First-principles data

## reaction cyclo[CH(SiH)CHCHCHCH]* → (Cp)* + SiH* on Ni/Si-terminated NiSi(010) (axes b < a < c)
rev-vdW-DF2 results
breaking Si-C bond distance at the TS: 2.58 angstrom
rigid-slab imaginary frequency at the first-order saddle point, given as a positive number: 289 cm⁻¹
transition-state net Bader charge of the adsorbate: -1.01 e
zero-point vibrational energy correction to the forward reaction barrier: -0.06 eV